Compound & Space group & Method & Remark & Pugh's ratio B/G & Longitudinal speed of sound [km/s] & v$_t$ [km/s] & Debye velocity [km/s] & θ$_D$ [K] & Minimum lattice thermal conductivity [W/m-K] \\
\hline
orthorhombic Y2MnC2 & No. 62 & DFT-r2SCAN & metallic, and in good metals electrons carry most of the heat & 1.58 & 6.16 & 3.61 & 4.00 & 476 & 1.2 \\
GeP$_7$ & P2$_1$/c, no. 14 & DFT-r2SCAN & - & 1.48 & 4.60 & 2.74 & 3.03 & 324 & 0.72 \\
BaAg$_2$As$_2$ & P4/mmm, no. 123 & DFT-r2SCAN & metallic, and in good metals electrons carry most of the heat & 2.89 & 3.53 & 1.72 & 1.93 & 200 & 0.47 \\
NaLi2AsO4 & Pmn21 & DFT-r2SCAN & - & 1.89 & 5.73 & 3.20 & 3.56 & 471 & 1.3 \\
Sb$_4$O$_5$Br$_2$ & P2$_1$/c, no. 14 & DFT-r2SCAN & - & 1.90 & 3.26 & 1.81 & 2.02 & 217 & 0.50 \\
Ca$_2$CuRh$_3$O$_8$ & Cm, no. 8 & DFT-r2SCAN & - & 3.73 & 5.60 & 2.49 & 2.81 & 359 & 1.1 \\
Mn$_2$Pd$_3$Cu & Pmmm, no. 47 & DFT-r2SCAN & metallic, and in good metals electrons carry most of the heat & 2.37 & 4.97 & 2.58 & 2.89 & 355 & 0.96 \\
KNbS$_4$ & C2/c, no. 15 & r²SCAN+rVV10 & - & 1.49 & 3.26 & 1.94 & 2.15 & 216 & 0.45 \\
Ho$_3$Mn$_3$Ga$_2$Si & P$\bar{6}$2m, no. 189 & DFT-r2SCAN & metallic, and in good metals electrons carry most of the heat & 1.40 & 4.44 & 2.69 & 2.97 & 327 & 0.75 \\
Ca2GaSn2 & C2/m & DFT-r2SCAN & metallic, and in good metals electrons carry most of the heat & 2.68 & 3.72 & 1.86 & 2.08 & 207 & 0.46 \\
LaZrP2 & R-3m & DFT-r2SCAN & metallic, and in good metals electrons carry most of the heat & 1.63 & 5.95 & 3.45 & 3.83 & 404 & 0.90 \\
MgTaNbO$_6$ & P2$_1$2$_1$2, no. 18 & DFT-r2SCAN & - & 1.91 & 6.36 & 3.53 & 3.93 & 521 & 1.5 \\